polar orthorhombic (Pca21) ZrO2 with Y on 6.25% of the cation sites and Mo on 3.12% of the cation sites, stress-free, one quasi-random Zr29Y2MoO64 cell, uniform polarization reversal with the polar and spacer layers swapping roles by PBEsol (remark: not checked against measurements) -> ΔEsw (switching barrier) 30.5 meV per formula unit, energy difference between the reversed and initial states at fixed dopant positions 1.2 meV per formula unit, c-axis spontaneous polarization, half the polarization change on switching 53.4 μC cm⁻²
polar orthorhombic (Pca21) Hf0.5Zr0.5O2 with Sc on 9.38% of the cation sites and V on 9.38% of the cation sites, stress-free, one quasi-random Hf13Zr13Sc3V3O64 cell, uniform polarization reversal through the tetragonal structure by r2SCAN (remark: not checked against measurements) -> ΔEsw (switching barrier) 38.9 meV per formula unit, energy difference between the reversed and initial states at fixed dopant positions -3.2 meV per formula unit, c-axis spontaneous polarization, half the polarization change on switching 41.6 μC cm⁻²